When ZnAgTlTe₂ (I4̄m2, tetragonal) is calculated with r²SCAN, of the electrons alone, the optical anisotropy Δn is 0.050 and the refr. index is 3.418.